Formula	Space group	measured	Theory	Remark	Calculated band gap with SOC [eV]
La4AuAl3	P4/mmm	-	r2SCAN meta-GGA	-	0.00
CaMg2Cu2Sn2	R-3m	-	r2SCAN meta-GGA	-	0.00
Zr4PtAu3	Cm	-	r2SCAN meta-GGA	-	0.00
ScZr2Au6	C2/m	-	r2SCAN meta-GGA	-	0.00
ZnSb	P-1	ZnSb (Pbca): band gap 0.56 eV	HSE06 hybrid DFT	-	0.00
LaNdOs2P2O2	P4mm	-	r2SCAN meta-GGA	4f levels left out	0.00
Pd2Au	C2/c	-	r2SCAN meta-GGA	-	0.00
AgAu8Ga2	C2/m	-	r2SCAN meta-GGA	-	0.00
Ba4MnSn3O12	Im-3m	-	HSE06 hybrid DFT	-	2.65
TiTe	P4/nmm	-	HSE06 hybrid DFT	-	0.00
ScSn5	Cmmm	-	r2SCAN meta-GGA	-	0.00
SnSbP	C2/m	-	HSE06 hybrid DFT	-	0.00
Y3CTe2	C2/c	-	HSE06 hybrid DFT	-	0.00
Pd2PtZn2	Cmmm	-	r2SCAN meta-GGA	-	0.00
Ca5AuZn2	I4/mcm	-	r2SCAN meta-GGA	-	0.00
Y8Sn3GeTe4	R-3m	-	HSE06 hybrid DFT	-	0.00
Sc6BiSb5	C2/m	-	HSE06 hybrid DFT	-	0.00
Cs4CaPb3F12	Im-3m	-	r2SCAN meta-GGA	-	2.92
Y3PTe2	C2/m	-	HSE06 hybrid DFT	-	0.00
Pd3Pt2Sn2	C2/m	-	r2SCAN meta-GGA	-	0.00
Zr2Pt3Al5	Cmc21	-	r2SCAN meta-GGA	-	0.00
Ti2Fe3Pt4	C2/m	-	r2SCAN meta-GGA	-	0.00
BaPd2SbP	I4/mmm	-	HSE06 hybrid DFT	-	0.00
Hf3CoGa3	C2/m	-	r2SCAN meta-GGA	-	0.00
NiAuSb2	P-3m1	-	r2SCAN meta-GGA	-	0.00
Rh2PtSn2	Cmc21	-	r2SCAN meta-GGA	-	0.00
Ba2RhPd3Sb4	P-4m2	-	r2SCAN meta-GGA	-	0.00
Sr2La4Sn3O2	I4/mmm	-	HSE06 hybrid DFT	-	0.00
ThAs	Pm-3m	-	r2SCAN meta-GGA	-	0.00
CdCm6Si2S14	P3	-	r2SCAN meta-GGA	-	2.24
AgAu2GeTe4	I-42m	-	r²SCAN+rVV10	-	0.00
Y2RhIr3Ga4	P-4m2	-	r2SCAN meta-GGA	-	0.00